Simulation summary

| compound | case | theory | remark | result |
|---|---|---|---|---|
| acetone adsorbed on Mo(110), with half a layer of O in threefold hollows (2×1) | intact molecule, surface coverage 0.89 nm^-2 | r²SCAN+rVV10 | - | min. d(O–Mo), adsorbate O to surface Mo 2.19 angstrom; largest change in carbon-oxygen bond length on adsorption 0.043 angstrom; maximum change in C–C bond length upon adsorption -0.031 angstrom |
| reaction Ta(CH3C(CH2)(CH3)N)(N(CH3)2)3* → Ta(N(CH3)2)3* + CH3C(CH2)(CH3)N* on Al-terminated Al3Ta(110) | - | r²SCAN+rVV10//rev-vdW-DF2 | the same calculation in rev-vdW-DF2 missed its lab check | activation barrier relative to the adsorbed reactant 2.36 eV |